Q: What does HSE06+D3 give for AgGaP2Se6 (P-31c) (+0.5% biaxial strain in the (0001) plane)?
A: The computed E_g^dir is 1.540 eV.
In the lab, unstrained AgGaP2Se6 (α, orthorhombic, Pbca) shows a band gap of 2.6 eV.

Q: What does r²SCAN+D3(BJ) give for Ta2CdBr6 (C2/m)?
A: The atomic volume is 25.4 A^3/atom.

Task: estimate the GLLB-SC result for Cd₄HgS₄Te (Cm, monoclinic).
Answer: computed bandgap energy 0.77 eV

Task: estimate the N12 result for Zr2Mn6B (Fm-3m).
Answer: atomic volume 12.8 A^3/atom

Q: What does PBEsol+DMFT give for FeCo₂NiPd intermetallic (P1̄, triclinic) (ordered, space group P1̄, 80% unlike pairs)?
A: The largest lasting magnetic moment of any d shell in the paramagnetic regime is 2.161 Bohr magnetons and the max. instantaneous d moment is 2.554 Bohr magnetons.

Q: What does PBEsol give for Li2MgCdSb2 (P-4m2)?
A: The electron band mass is 0.11 m_e.

Task: estimate the PBEsol result for indium mercury selenide (In₄HgSe₃) (P2/c, monoclinic) (using the In₄HgTe₃ cell parameters).
Answer: D(E) averaged from about 0.4 eV below to about 0.4 eV above E_F 0.351 states/eV per atom

Q: What does r2SCAN give for La4PSbAs2 (Cmmm) (-0.75% biaxial strain in the (001) plane)?
A: The longest center-to-vertex distance in the Sb coordination polyhedron is 3.205 Å and the lattice strain Δd/d_0 of the (001) planes is 0.538 %.

Task: estimate the r2SCAN result for nickel silver tin antimonide (Ni₃AgSn₂Sb) (Cm, monoclinic) (12 GPa).
Answer: longest center-to-vertex distance in the Ni coordination polyhedron 2.733 Å and relative change in volume ΔV/V_0 -8.479 %

Q: What does GFN1-xTB (tight binding) give for Si5CSn4 (R3m)?
A: The atomic volume is 22.9 A^3/atom.

Task: estimate the PBEsol result for MgS (P42/mnm).
Answer: ΔH_f -1.39 eV/atom
As measured, MgS (Fm-3m) has a formation enthalpy of -346 kJ/mol (298.15 K).

Q: What does PBEsol give for Hf₂Mn₄Al₃ intermetallic (P3̄m1, trigonal)?
A: The density is 8.771 g cm⁻³, the ⟨d_NN⟩ is 2.473 Å, the lattice parameter a is 4.269 Å, the lattice constant c is 7.890 Å and the average distance from the Hf site to its 14 nearest neighbors is 2.802 Å.

Task: estimate the MACE-MPA-0 (machine-learned potential) result for Hf₃FeCo₂ intermetallic (P3̄m1, trigonal) ([112̄0]–[11̄00] shear strain: +4.5%).
Answer: strain energy E_s 6.188 meV/atom and shear stress τ 2.823 GPa

Task: estimate the PET-MAD-S 1.6 (machine-learned potential) result for Au₆CdBi intermetallic (Pmm2, orthorhombic).
Answer: minimum optical phonon frequency ω_min at the Γ point (imaginary modes negative) 30.13 cm⁻¹

Task: estimate the r2SCAN result for Cu2PbS2Te (Imm2) (at 0.5 GPa) (remark: doubtful: it relaxed to a cell whose proportions differ from the given one's by over 8%).
Answer: atomic volume 23.4 A^3/atom

Task: estimate the RPA@r²SCAN result for V₂Al intermetallic (I4/mcm, tetragonal) (remark: doubtful: it includes the strain energy of another functional's geometry).
Answer: ΔH_f 0.03 eV/atom

Task: estimate the r2SCAN result for Cs2CdClI3 (Immm).
Answer: electron band mass 0.46 m_e

Q: What does PBEsol give for Pt₃Ni₄Cu intermetallic (I4/mmm, tetragonal) (5 GPa)?
A: The D(E) averaged from about 0.2 eV below to about 0.2 eV above E_F is 1.565 states/eV per atom, the spin polarisation near the Fermi level is -44.16 %, the highest spin moment of any atom is 0.556 Bohr magnetons and the atomic orbital magnetic moment (most magnetic element) is 0.022 Bohr magnetons.

Q: What does HSE06 give for Mg₃S₆Se₂Zn₅ (P3m1, trigonal)?
A: The computed bandgap energy is 2.83 eV.

Task: estimate the HSE12s result for MnNiO₈S₂ (P3̄m1, trigonal).
Answer: minimum optical phonon frequency ω_min at the Γ point (imaginary modes negative) 12.10 cm⁻¹

Task: estimate the PBEsol result for Cs4MgCdGe2 (C2/m) (on the lattice of Cs4MgCdPb2).
Answer: compression modulus 6 GPa

Q: What does HSE06 give for VPd₃ intermetallic (P6₃/mmc, hexagonal)?
A: The D(E) averaged from about 0.2 eV below to about 0.2 eV above E_F is 0.516 states/eV per atom, the spin polarisation near the Fermi level is 54.14 % and the highest spin moment of any atom is 2.174 Bohr magnetons.

Q: What does r2SCAN give for copper lead telluride (Cu₂PbTe₃) (Imm2, orthorhombic) (2 GPa)?
A: The lattice parameter a is 4.306 Å, the lattice constant b is 13.10 Å, the lattice constant c is 6.093 Å, the density is 6.928 g cm⁻³, the ⟨d_NN⟩ is 2.595 Å and the average distance from the Pb site to its 4 nearest neighbors is 2.934 Å.

Task: estimate the r2SCAN result for PtPdNiGa intermetallic (Pmmm, orthorhombic).
Answer: atomic volume 13.7 A^3/atom

Q: What does rev-vdW-DF2 give for ZrS2 (P63mc) (+0.5% biaxial strain in the (0001) plane)?
A: The harmonic average of the effective mass of holes over crystal directions is 0.781 m_e, the strain energy E_s is 0.485 meV/atom and the mean in-plane stress σ_∥ (positive = tensile) is 0.762 GPa.

Q: What does MACE-MPA-0 (machine-learned potential) give for cubic double perovskite AlO₆SbSr₂?
A: The atomic volume is 12.2 A^3/atom.

Task: estimate the PBEsol result for gallium carbide (Ga₄C₃) (R3̄m, rhombohedral).
Answer: ΔH_f 0.50 eV/atom

Q: What does PBEsol give for AlTi₄W₅ intermetallic (P4/mmm, tetragonal) (remark: without LO-TO splitting)?
A: The highest optical phonon frequency at Γ is 352 cm⁻¹.

Q: What does r²SCAN-L give for tin ditelluride (SnTe₂) (P6₃mc, hexagonal)?
A: The computed bandgap energy is 0.00 eV.

Q: What does SevenNet-l3i5 (machine-learned potential) give for CuCo7 (P-6m2)?
A: The atomic volume is 11.1 A^3/atom.

Q: What does WC give for a two-dimensional (2D) nanosheet of ClSbTe?
A: The computed bandgap energy is 1.51 eV.

Task: estimate the MS2 result for Ca2ScVO6 (P4/mmm).
Answer: computed bandgap energy 0.00 eV